Simulation summary

With DFT (r2SCAN), we obtain for the β-Ga2O3(010)–VPd2 interface an interface energy of 0.94 J/m². Calculations on the Si(001)–Rh2Si interface, with segregated Cl with DFT (r2SCAN) yield an interface energy of 0.41 J/m². With DFT (r2SCAN), we obtain for α-FeSi2 on In2AsP(001) an interface energy of 1.63 J/m². Calculations on Pt3Si on CdSe(0001) with DFT (r2SCAN) yield an interface energy of 1.03 J/m². With DFT (r2SCAN), we obtain for the 3C-SiC(001)–ScPd interface an interface energy of 1.27 J/m². Calculations on the BeTe(001)–WSi2 interface with DFT (r2SCAN) yield an interface energy of 2.45 J/m². With DFT (r2SCAN), we obtain for the AlGaN2(10-10)–Mo interface an interface energy of 1.93 J/m². With DFT (r2SCAN), we obtain for the SiGe(110)–VIr interface an interface energy of 0.48 J/m². With DFT (r2SCAN), we obtain for Hf5Si3 on Si(110), with segregated H an interface energy of 0.81 J/m². Calculations on the β-Ga2O3(100)–NiGe interface with DFT (r2SCAN) yield an interface energy of 1.96 J/m². Calculations on the GaN(0001)–YNi interface with DFT (r2SCAN) yield an interface energy of 0.02 J/m². Calculations on the Ga2AsSb(001)–AuGa2 interface with DFT (r2SCAN) yield an interface energy of 0.42 J/m². Calculations on the Si(001)–ScSi interface, with segregated As with DFT (r2SCAN) yield an interface energy of 0.92 J/m². With DFT (r2SCAN), we obtain for TaRu on β-Ga2O3(001) an interface energy of 0.25 J/m². Calculations on the Si(111)–CoSi interface, with segregated Zn with DFT (r2SCAN) yield an interface energy of 1.54 J/m². With DFT (r2SCAN), we obtain for TiNi2Ga on InAlAs2(001) an interface energy of 0.84 J/m². With DFT (r2SCAN), we obtain for the Si(001)–RuZn3 interface an interface energy of 0.70 J/m². Calculations on the BAs(110)–Be interface with DFT (r2SCAN) yield an interface energy of 1.82 J/m². Calculations on the ZnO(0001)–Sc3CoC4 interface with DFT (r2SCAN) yield an interface energy of -4.98 J/m². Calculations on the SiGe(110)–PtGa2 interface with DFT (r2SCAN) yield an interface energy of 0.69 J/m². Calculations on the diamond(001)–ScPd interface with DFT (r2SCAN) yield an interface energy of 2.78 J/m². Calculations on NiAl on AlGaN2(0001) with DFT (r2SCAN) yield an interface energy of 1.76 J/m². Calculations on the Si(001)–V3Ir interface with DFT (r2SCAN) yield an interface energy of 1.11 J/m². Calculations on Y on BAs(110) with DFT (r2SCAN) yield an interface energy of -2.73 J/m².